Relaxed structures from a DFT study of Ge on P's site at the In core of the 90° Shockley partial in InP (F-43m)

They can include metastable forms and reference structures, such as a clean host or a free molecule. Learned potentials proposed many of the starting structures, and made any amorphous part.

The defect in the dipole's cell (GeIn288P287, charge -1), relaxed in r2SCAN:
576
Lattice="20.4103 -20.5032 0.021 22.9027 20.5032 -0.0398 0 0 16.707" pbc="T T T"
P 21.262 -17.52 0.04
In 23.654 -16.659 0.031
P 16.291 -14.093 0.03
P 23.535 -14.1 0.017
In 18.708 -13.241 0.023
In 25.92 -13.218 0.012
P 11.416 -10.687 0.027
P 18.675 -10.677 0.016
P 25.885 -10.666 0.003
In 13.836 -9.809 0.016
In 21.089 -9.825 0.008
P 21.127 -7.263 0.005
In 8.948 -6.399 0.014
In 16.312 -6.392 0.015
In 30.707 -6.415 -0.001
P 37.696 -3.906 0.01
P 16.439 -3.83 0.027
In 3.966 -3.002 0.014
In 18.888 -2.984 0.011
P 19.272 -0.441 0.047
P 39.793 -0.444 -0.006
In 21.695 0.444 -0.004
P 36.904 2.934 0.029
P 22.048 2.989 -0.009
In 39.314 3.847 0.009
In 17.387 3.921 -0.012
P 31.886 6.342 0.021
P 24.589 6.416 -0.013
P 17.444 6.461 -0.007
In 34.312 7.23 0.001
In 19.836 7.3 -0.012
In 27.016 7.253 -0.011
P 19.836 9.848 -0.001
P 27.047 9.815 -0.008
In 15.047 10.661 0.011
In 22.236 10.693 -0.008
In 29.47 10.661 0.001
P 22.182 13.246 -0.001
P 29.436 13.226 -0.016
In 17.396 14.057 -0.003
In 24.585 14.092 -0.011
P 24.463 16.647 -0.012
In 19.648 17.502 -0.004
P 3.61 -0.453 0.078
In 1.196 0.432 0.064
In 31.888 3.757 0.061
P 15.007 13.201 0.055
In 33.201 -3.07 0.221
In 14.529 0.613 0.18
P 33.95 -0.606 0.833
In 12 0.695 1.329
P 35.977 -0.609 1.807
P 29.986 -0.495 1.918
P 27.207 -3.863 2.047
P 12.685 -3.707 2
In 29.609 -3.037 2.044
In 25.351 0.442 1.966
P 25.693 2.986 2.046
P 11.454 3.13 1.962
In 6.832 3.845 2.048
In 28.16 3.806 2.042
In 13.81 4.016 2.015
In 9.082 7.284 2.042
P 17.653 -17.51 2.129
In 20.059 -16.653 2.123
P 19.925 -14.097 2.109
P 27.118 -14.105 2.084
In 15.028 -13.282 2.116
In 22.328 -13.246 2.1
P 15.032 -10.697 2.107
P 22.288 -10.688 2.093
P 29.454 -10.681 2.078
In 31.862 -9.884 2.074
In 10.212 -9.798 2.117
In 17.455 -9.832 2.105
In 24.687 -9.827 2.088
P 31.842 -7.355 2.07
P 17.502 -7.261 2.109
P 24.713 -7.272 2.08
P 10.221 -7.214 2.101
In 19.928 -6.41 2.095
In 27.113 -6.418 2.071
In 12.649 -6.296 2.055
P 5.208 -3.856 2.11
P 20.069 -3.848 2.099
In 36.512 -3.117 2.115
In 7.63 -3 2.115
In 22.496 -2.973 2.068
In 15.205 -2.939 2.093
P 22.901 -0.431 2.055
In 4.827 0.421 2.142
In 40.881 0.442 2.106
P 4.453 2.967 2.091
P 18.471 2.984 2.091
In 35.55 3.696 2.095
In 20.877 3.855 2.084
P 35.508 6.302 2.083
P 20.989 6.414 2.084
P 28.236 6.376 2.067
P 13.855 6.533 2.066
In 30.674 7.218 2.11
In 16.265 7.303 2.08
In 23.397 7.272 2.08
P 16.252 9.839 2.097
P 23.425 9.83 2.085
P 30.698 9.799 2.089
In 18.641 10.695 2.092
In 25.839 10.676 2.082
P 18.581 13.242 2.104
P 25.799 13.237 2.082
In 20.971 14.098 2.089
In 28.215 14.085 2.077
P 20.841 16.651 2.092
In 23.23 17.509 2.075
P 22.892 20.06 2.085
In 34.226 -6.53 2.194
P 7.278 -0.445 2.168
P 15.713 -0.418 2.213
In 18.139 0.434 2.158
P 33.026 2.876 2.209
P 34.162 -4.002 2.344
In 32.307 0.399 2.516
Ge 11.457 -0.316 3.8
In 28.801 0.414 3.98
P 30.617 -4.082 4.113
In 26.062 -2.989 4.129
In 11.429 -2.919 4.133
P 26.406 -0.444 4.1
P 39.581 -0.433 4.111
In 37.08 0.407 4.116
In 8.643 0.502 4.123
P 8.017 3.002 4.146
P 14.873 3.059 4.133
In 24.493 3.842 4.143
In 10.352 3.947 4.099
P 10.288 6.48 4.134
P 21.268 -17.524 4.206
In 23.665 -16.67 4.193
P 16.279 -14.114 4.199
P 23.524 -14.116 4.186
In 18.696 -13.257 4.193
In 25.916 -13.265 4.171
P 11.416 -10.701 4.202
P 18.671 -10.694 4.187
P 25.857 -10.714 4.172
In 28.249 -9.871 4.166
In 13.826 -9.787 4.185
In 21.083 -9.84 4.18
P 21.125 -7.28 4.175
P 28.235 -7.335 4.16
P 13.847 -7.197 4.162
In 30.65 -6.596 4.164
In 8.983 -6.366 4.196
In 16.294 -6.374 4.194
In 23.53 -6.411 4.164
P 23.656 -3.855 4.151
P 37.672 -3.867 4.242
P 8.959 -3.792 4.189
P 16.399 -3.805 4.2
In 3.949 -3.013 4.195
In 18.868 -2.974 4.181
P 3.6 -0.463 4.185
P 19.29 -0.435 4.241
In 1.176 0.426 4.195
In 21.737 0.433 4.169
In 14.408 0.536 4.204
P 29.345 2.933 4.151
P 22.065 2.982 4.16
P 36.858 2.962 4.171
In 39.294 3.824 4.162
In 17.301 3.859 4.168
P 31.871 6.349 4.222
P 17.4 6.416 4.178
P 24.602 6.403 4.159
In 27.028 7.247 4.158
In 34.31 7.211 4.177
In 12.674 7.324 4.162
In 19.801 7.273 4.173
P 19.82 9.828 4.183
P 27.059 9.814 4.165
P 12.647 9.851 4.163
In 15.059 10.639 4.197
In 22.22 10.685 4.175
In 29.482 10.672 4.176
P 15.023 13.166 4.24
P 22.169 13.241 4.18
P 29.465 13.245 4.164
In 17.383 14.087 4.198
In 24.573 14.088 4.17
P 24.446 16.644 4.166
In 19.621 17.53 4.169
In 31.844 3.77 4.286
In 32.914 -3.137 4.412
P 32.19 -0.651 4.928
P 30.149 -0.667 5.86
In 27.088 -6.456 6.249
P 27.145 -3.906 6.226
P 12.691 -3.738 6.248
In 29.547 -3.157 6.185
In 22.507 -2.984 6.247
P 7.286 -0.416 6.159
P 22.911 -0.444 6.245
P 36.056 -0.45 6.245
In 4.832 0.418 6.219
In 25.33 0.446 6.227
In 40.804 0.424 6.223
In 11.443 0.672 6.201
P 4.455 2.965 6.249
P 25.68 2.99 6.238
In 6.83 3.85 6.239
In 20.876 3.844 6.243
In 28.133 3.827 6.227
In 9.081 7.284 6.225
In 23.401 7.264 6.247
In 23.219 17.524 6.249
P 22.865 20.073 6.22
P 17.619 -17.519 6.293
In 20.033 -16.673 6.285
P 19.909 -14.112 6.283
P 27.116 -14.103 6.258
In 22.313 -13.262 6.272
In 15.068 -13.243 6.29
P 15.048 -10.67 6.268
P 22.272 -10.702 6.27
P 29.45 -10.682 6.256
In 31.853 -9.866 6.278
In 10.217 -9.814 6.298
In 17.47 -9.825 6.275
In 24.67 -9.842 6.255
P 17.516 -7.261 6.264
P 24.687 -7.29 6.255
P 31.829 -7.34 6.278
P 10.22 -7.227 6.288
In 34.222 -6.514 6.337
In 19.939 -6.412 6.263
In 12.651 -6.328 6.27
P 5.216 -3.851 6.279
P 20.08 -3.854 6.253
In 7.632 -2.973 6.258
In 36.445 -2.983 6.317
In 15.187 -2.91 6.29
In 18.013 0.444 6.286
P 18.458 2.982 6.255
P 11.469 3.179 6.269
In 35.637 3.813 6.301
In 13.878 3.973 6.275
P 20.991 6.406 6.255
P 28.23 6.39 6.253
P 35.556 6.384 6.267
P 13.853 6.5 6.255
In 30.668 7.233 6.304
In 16.258 7.301 6.276
P 16.247 9.839 6.294
P 23.43 9.825 6.257
P 30.695 9.809 6.273
In 18.636 10.703 6.271
In 25.844 10.672 6.254
P 25.805 13.236 6.253
P 18.575 13.25 6.288
In 20.962 14.116 6.264
In 28.22 14.088 6.251
P 20.828 16.67 6.261
P 34.145 -3.996 6.422
P 15.497 -0.344 6.37
P 33.196 2.965 6.36
In 33.632 0.453 6.694
In 29.155 0.397 8.14
P 26.626 -0.441 8.228
In 25.906 -13.232 8.331
P 25.861 -10.685 8.341
In 28.257 -9.84 8.34
P 28.252 -7.301 8.341
P 13.882 -7.246 8.335
In 23.533 -6.406 8.347
P 30.65 -3.955 8.318
P 16.448 -3.83 8.331
P 23.671 -3.845 8.337
In 11.296 -2.991 8.291
In 18.9 -2.983 8.342
In 26.083 -2.963 8.321
P 10.588 -0.493 8.252
P 3.672 -0.429 8.337
P 19.297 -0.442 8.313
P 39.691 -0.432 8.336
In 1.209 0.421 8.327
In 21.721 0.439 8.308
P 29.403 2.948 8.283
P 7.965 2.997 8.346
P 22.058 2.986 8.332
In 24.485 3.855 8.325
P 24.596 6.412 8.339
P 10.263 6.495 8.329
In 27.024 7.247 8.344
In 12.667 7.301 8.349
In 19.841 7.308 8.347
P 12.652 9.83 8.339
P 27.052 9.812 8.347
In 22.24 10.707 8.344
P 29.44 13.228 8.347
P 22.185 13.261 8.345
In 24.59 14.108 8.34
P 24.471 16.665 8.33
In 19.6 17.527 8.349
P 21.258 -17.531 8.364
In 23.651 -16.676 8.352
P 16.283 -14.108 8.381
P 23.525 -14.118 8.353
In 18.697 -13.251 8.374
P 11.42 -10.703 8.391
P 18.67 -10.685 8.367
In 13.839 -9.822 8.366
In 21.083 -9.831 8.359
P 21.123 -7.269 8.357
In 30.651 -6.483 8.358
In 8.951 -6.401 8.375
In 16.316 -6.394 8.351
P 8.863 -3.838 8.372
P 37.637 -3.843 8.407
In 3.977 -2.985 8.37
In 37.211 0.342 8.425
In 8.205 0.436 8.372
P 36.876 2.926 8.37
P 15.021 3.127 8.36
In 31.893 3.75 8.44
In 39.282 3.825 8.355
In 17.395 3.928 8.36
In 10.299 3.968 8.377
P 31.888 6.337 8.387
P 17.449 6.468 8.36
In 34.321 7.208 8.374
P 19.841 9.856 8.354
In 15.045 10.68 8.382
In 29.474 10.66 8.363
P 14.99 13.216 8.427
In 17.36 14.118 8.369
In 33.002 -3.057 8.496
In 14.523 0.622 8.579
P 33.648 -0.697 8.88
In 12.084 0.621 9.961
P 12.76 -3.752 10.316
In 25.375 0.432 10.316
P 27.092 -14.052 10.422
In 22.328 -13.252 10.443
P 22.283 -10.693 10.444
P 29.451 -10.649 10.432
In 31.865 -9.858 10.441
In 24.681 -9.833 10.436
P 24.7 -7.278 10.436
P 31.852 -7.332 10.429
In 19.93 -6.405 10.445
In 27.097 -6.422 10.427
In 12.671 -6.334 10.402
P 27.182 -3.871 10.417
P 20.072 -3.84 10.443
In 22.504 -2.971 10.422
In 29.581 -3.039 10.411
In 15.275 -2.935 10.421
P 29.961 -0.506 10.352
P 22.912 -0.428 10.39
In 40.907 0.432 10.4
P 4.406 2.97 10.432
P 18.514 2.99 10.44
P 25.705 2.981 10.397
P 11.45 3.067 10.424
In 28.176 3.795 10.398
In 6.754 3.909 10.401
In 20.907 3.865 10.431
In 13.811 3.976 10.423
P 35.521 6.271 10.45
P 21.007 6.421 10.434
P 28.246 6.371 10.422
P 13.854 6.503 10.444
In 9.062 7.323 10.406
In 16.258 7.301 10.447
In 23.411 7.283 10.43
P 23.437 9.841 10.434
In 18.636 10.703 10.441
In 25.849 10.692 10.433
P 18.577 13.25 10.442
P 25.812 13.254 10.431
In 20.967 14.108 10.433
In 28.228 14.112 10.437
P 20.841 16.656 10.421
In 23.226 17.515 10.413
P 22.927 20.067 10.37
P 17.644 -17.516 10.468
In 20.047 -16.662 10.455
P 19.926 -14.102 10.454
In 15.029 -13.291 10.473
P 15.037 -10.702 10.46
In 10.216 -9.794 10.477
In 17.457 -9.829 10.456
P 17.502 -7.255 10.454
P 10.23 -7.202 10.463
In 34.219 -6.423 10.548
P 5.232 -3.829 10.468
In 7.652 -2.936 10.491
In 36.486 -2.872 10.501
P 15.895 -0.441 10.47
P 36.045 -0.392 10.536
In 4.803 0.424 10.474
In 18.267 0.435 10.454
In 35.586 3.642 10.488
In 30.687 7.209 10.48
P 16.247 9.84 10.46
P 30.705 9.798 10.45
P 34.15 -3.899 10.628
P 7.253 -0.39 10.564
P 33.056 2.832 10.561
In 32.374 0.318 10.776
P 12.375 -0.457 12.27
In 28.792 0.419 12.381
In 37.438 0.412 12.428
In 23.63 -16.663 12.544
P 23.515 -14.109 12.538
In 18.719 -13.239 12.544
In 25.903 -13.245 12.529
P 18.682 -10.676 12.541
P 25.855 -10.696 12.527
In 13.833 -9.792 12.54
In 21.094 -9.828 12.535
In 28.244 -9.844 12.519
P 21.125 -7.267 12.533
P 28.241 -7.311 12.516
P 13.857 -7.203 12.523
In 30.656 -6.565 12.515
In 16.302 -6.373 12.545
In 23.533 -6.406 12.524
P 30.641 -4.053 12.476
P 37.706 -3.858 12.537
P 23.655 -3.848 12.519
P 9.066 -3.652 12.55
In 3.94 -3.002 12.544
In 18.884 -2.966 12.533
In 26.064 -2.986 12.506
In 11.635 -2.916 12.463
P 3.559 -0.456 12.51
P 26.392 -0.439 12.481
In 1.154 0.429 12.514
In 21.77 0.439 12.515
P 29.354 2.935 12.518
P 14.94 2.983 12.485
P 22.086 2.989 12.511
P 7.888 3.113 12.498
In 17.326 3.851 12.518
In 24.51 3.852 12.491
In 39.326 3.851 12.524
In 10.266 3.976 12.501
P 17.414 6.407 12.529
P 24.616 6.416 12.508
P 10.264 6.511 12.484
In 34.318 7.204 12.525
In 12.662 7.323 12.527
In 19.809 7.271 12.52
In 27.041 7.268 12.504
P 19.825 9.825 12.523
P 27.079 9.84 12.514
P 12.648 9.854 12.521
In 15.052 10.671 12.548
In 22.223 10.687 12.521
In 29.504 10.713 12.526
P 22.171 13.241 12.521
P 29.508 13.297 12.516
In 17.392 14.106 12.535
In 24.572 14.091 12.517
P 24.442 16.645 12.507
In 19.663 17.527 12.524
P 21.238 -17.523 12.553
P 16.308 -14.089 12.555
P 11.422 -10.704 12.557
In 9.028 -6.264 12.55
P 16.418 -3.804 12.554
P 19.336 -0.432 12.586
P 39.867 -0.427 12.552
In 14.754 0.412 12.571
P 36.928 2.961 12.571
In 31.88 3.71 12.642
P 31.888 6.31 12.584
P 15.022 13.204 12.579
In 32.944 -3.093 12.732
In 8.381 0.595 12.68
P 32.272 -0.611 13.366
In 10.848 0.603 13.97
P 30.202 -0.628 14.249
P 36.257 -0.456 14.528
P 11.446 3.043 14.537
P 19.926 -14.093 14.641
P 27.093 -14.064 14.629
In 15.081 -13.232 14.64
In 22.33 -13.247 14.634
P 15.054 -10.66 14.629
P 22.285 -10.688 14.627
P 29.452 -10.647 14.607
In 10.216 -9.795 14.638
In 17.476 -9.814 14.63
In 24.685 -9.83 14.62
In 31.858 -9.838 14.628
P 24.706 -7.275 14.615
P 31.852 -7.306 14.627
P 10.229 -7.204 14.633
P 17.513 -7.249 14.627
In 19.937 -6.402 14.623
In 27.108 -6.434 14.61
In 12.664 -6.322 14.632
P 5.204 -3.861 14.621
P 27.193 -3.884 14.595
P 20.071 -3.843 14.622
P 12.733 -3.735 14.644
In 29.599 -3.113 14.551
In 22.497 -2.976 14.609
In 36.536 -3.003 14.623
In 7.611 -2.941 14.608
P 7.002 -0.448 14.59
P 22.881 -0.432 14.627
In 4.638 0.419 14.632
In 25.295 0.46 14.588
In 40.981 0.454 14.633
P 4.391 2.977 14.617
P 18.489 2.984 14.609
P 25.676 3.001 14.596
In 28.128 3.849 14.571
In 35.686 3.833 14.646
In 6.756 3.89 14.61
In 13.831 3.88 14.577
In 20.895 3.85 14.595
P 13.844 6.432 14.589
P 20.999 6.41 14.605
P 28.229 6.41 14.604
P 35.568 6.398 14.626
In 30.673 7.237 14.639
In 9.062 7.319 14.571
In 16.236 7.277 14.613
In 23.407 7.269 14.595
P 16.24 9.821 14.63
P 23.43 9.827 14.606
P 30.7 9.816 14.619
In 18.634 10.678 14.613
In 25.844 10.673 14.602
P 18.588 13.223 14.613
P 25.799 13.234 14.602
In 20.974 14.095 14.616
In 28.213 14.088 14.597
P 20.855 16.645 14.615
In 23.239 17.514 14.608
P 22.982 20.071 14.617
P 17.648 -17.507 14.667
In 20.053 -16.652 14.655
In 34.245 -6.475 14.687
In 15.231 -2.923 14.665
In 18.118 0.44 14.67
P 33.255 2.922 14.747
P 34.202 -3.937 14.762
P 15.664 -0.386 14.792
In 33.919 0.432 15.057
P 10.562 -0.457 16.305
In 29.099 0.433 16.46
In 11.27 -2.918 16.637
P 26.596 -0.428 16.583
In 37.384 0.39 16.612
P 29.391 2.972 16.631
In 10.28 3.95 16.595
P 10.256 6.484 16.644
In 28.281 -9.809 16.702
P 28.303 -7.258 16.698
P 13.876 -7.232 16.707
In 23.538 -6.4 16.702
P 30.788 -3.857 16.678
P 8.857 -3.841 16.703
P 23.675 -3.839 16.692
In 26.085 -2.957 16.669
In 8.186 0.38 16.658
P 7.955 2.96 16.656
P 15.014 3.118 16.685
In 24.475 3.861 16.682
In 12.661 7.287 16.663
P 12.652 9.82 16.676
